Computed values

PBEsol on r2SCAN geometries gives dissolved Ni in HfN (space group No. 225) (chemical-potential range limited by precipitation of the pure elements or by vacancies forming spontaneously, without other compounds as competing phases) (remark: the same calculation in r2SCAN missed its lab check) an activation energy for Hf-vacancy-mediated diffusion at equilibrium under Hf-rich conditions, referenced to the most stable site of 6.27 eV, an activation energy for N-vacancy-mediated diffusion at equilibrium under Hf-rich conditions, referenced to the most stable site of 2.96 eV, an activation energy for Hf-vacancy-mediated diffusion at equilibrium under N-rich conditions, referenced to the most stable site of 2.93 eV and an activation energy for N-vacancy-mediated diffusion at equilibrium under N-rich conditions, referenced to the most stable site of 7.20 eV.